Calculated properties

r2SCAN+rVV10 shifted to the HSE06 gap gives AuK2P (Cmcm, No. 63) a n_a(589 nm) of 2.60, a refractive index n_b at 589 nm of 3.34 and a refractive index n_c at 589 nm of 3.81. DFT (r2SCAN) gives SnAuAg6 (P-6m2, No. 187) a shortest Ag–Ag distance of 2.90 Å, an Ag–Au nearest-neighbor distance of 2.94 Å and an Ag–Sn nearest-neighbor distance of 2.94 Å. r2SCAN+U predicts that CoV3(PO4)4 (P1) has a stiffness coefficient c45 of -0.8 GPa, a stiffness coefficient c46 of -4.2 GPa and a stiffness coefficient c56 of -3.6 GPa. r2SCAN shifted to the HSE06 gap predicts that Er2O2Se (P-3m1, No. 164) has a RI at 589 nm (polarization ⊥ c) of 2.30 and a refractive index n_c at 589 nm of 2.33. r2SCAN+rVV10 gives RbK2PbCl5 (Immm) an electron band mass of 0.36 m₀. DFT (r2SCAN) gives Pt2Ni (Pnma, No. 62) a plasma frequency ω_p of 4.38 eV, a Fermi velocity v_F (rms) of 3.41 ×10⁵ m/s, a product of electrical resistivity ρ and carrier mean free path λ of 10.2 ×10⁻¹⁶ Ω m², a lowest Drude plasma frequency of 4.19 eV, a highest plasma frequency ω_p in any direction of 4.64 eV and a product of resistivity and electron mean free path along the most favourable axis of 9.38 ×10⁻¹⁶ Ω m². DFT (r2SCAN) gives Nb3YS6 (P63/mcm, No. 193) an electron band mass of 0.53 m₀. DFT (r2SCAN) predicts that CaNiIn (Pnma) has an average Bader volume per Ca atom of 14.6 Å³, an average Bader volume per Ni atom of 21.1 Å³ and an average Bader volume per In atom of 27.9 Å³. r2SCAN+rVV10 predicts that BaSrS2 (R-3m) has a hole effective mass m_h* in the (001) plane of 0.93 m₀ and an effective mass of holes in the c direction of 1.0 m₀. r2SCAN+U gives CsMn4O8 (C2/m) a width of the fully spin-polarized energy window below the VBM of 1.71 eV and a CBM offset between the two spin channels of 0.33 eV. r2SCAN+U gives HgCu2Ra2Tl2O8 (I4mm, No. 107) a computed VBM–CBM gap of 0.43 eV. r2SCAN+U predicts that MnSO3 (P21/c) has a computed VBM–CBM gap of 4.54 eV. r2SCAN+rVV10 shifted to the HSE06 gap predicts that NpTmTl2Se4 (P2/m, No. 10) has a refractive index n_b at 589 nm of 2.63, an index of refraction at 589 nm for light polarized perpendicular to the ab-plane of 2.94 and a n_a(589 nm) of 3.11. DFT (r2SCAN) predicts that Cr4HgCuS8 (F-43m, No. 216) has an average Bader volume per Cu atom of 14.3 Å³, an average Bader volume per Hg atom of 22.7 Å³, an average Bader volume per Cr atom of 9.7 Å³ and an average Bader volume per S atom of 22.5 Å³. DFT (r2SCAN) gives Sr2ZrIr4Ge3 (P-4m2) a N(E_F) of 0.48 per eV per atom. r2SCAN+rVV10 predicts that ScRb2Se3 (Cmcm, No. 63) has a fraction of daylight transmitted by a 10-nm-thick film of 92 %, a spectral width of the indefinite-permittivity range of 1.96 eV and an interband ε_2 averaged over 800–2500 nm of 0.14. DFT (r2SCAN) gives Ca2Rh3Ir (P63/mmc) a bare Drude plasma energy of 4.46 eV, a minimum principal-axis bare plasma energy ħω_p,min of 3.87 eV, a lowest plasmon frequency of 10.02 eV, a plasmonic figure of merit −ε′/ε″ at 633 nm of 0.24, a solar-weighted absorptance of an optically thick sample of 36 % and a fraction of daylight transmitted by a 10-nm-thick film of 23 %. r2SCAN+rVV10 gives Sr2Sc2Bi2S (I4/mmm) a reflectance at 450 nm of 39 %, a reflectance at 550 nm of 36 %, a reflectance at 633 nm of 36 % and a reflectance at 650 nm of 35 %. r2SCAN+rVV10 gives Ga4NdNaSe8 (Fddd, No. 70) a b-axis electron effective mass of 0.46 m₀, a m_e* along a of 0.52 m₀ and an effective mass of electrons along the crystallographic c axis of 1.2 m₀. r2SCAN+rVV10 gives Ga2SrSb2 (R-3m, No. 166) a main component V_zz of the EFG tensor at Sr of 0.99 ×10²¹ V/m², a η_Q(Sr) of 0.00, a magnitude of C_Q(Sr) of 7.33 MHz, a frequency of the uppermost Sr NQR line of 1.22 MHz, a main component V_zz of the EFG tensor at Ga of -5.63 ×10²¹ V/m² and a η_Q(Ga) of 0.00. DFT (r2SCAN) gives Co3Fe2Ge (P-3m1, No. 164) an average Bader volume per Fe atom of 10.6 Å³, an average Bader volume per Co atom of 11.6 Å³ and an average Bader volume per Ge atom of 13.7 Å³. DFT (r2SCAN) predicts that La3PdSn3 (C2/m) has a magnetization M of 0.10 μ_B/atom. DFT (r2SCAN) predicts that Ga4Ru3Y2 (Fmmm, No. 69) has a bulk modulus B_0 of 113 GPa. DFT (r2SCAN) predicts that Sn3PdSr3Ge2 (P-62m, No. 189) has a magnitude of C_Q(Ge) of 92.3 MHz and a frequency of the uppermost Ge NQR line of 15.4 MHz.